First-principles data

| crystal | symmetry | system | method | result | expt. |
|---|---|---|---|---|---|
| ordered MoS1.25Se0.75 | P3m1, No. 156 | - | PBE+D3(BJ) | calculated Eg 0.48 eV | - |
| B2 PdIn | - | - | DFT-PBE | density of states within about 0.2 eV of the Fermi energy 0.380 states/eV per atom; mean Fermi speed 9.361 10⁵ m/s; isotropic shear modulus μ (Hill approximation) 25.91 GPa; VRH Young's modulus 72.15 GPa; elastic stiffness c11 128.0 GPa; elastic stiffness c12 103.6 GPa | - |
| Au4NBr | I-4m2 | on the lattice of Au4NCl | DFT-PBEsol | density of states within about 0.2 eV of the Fermi energy 0.200 states/eV per atom | - |
| L12 Ni3Mn | - | - | PW91 | magnetization M 1.18 Bohr magnetons per atom | saturation moment per atom = 1.02 μB (atomically ordered) |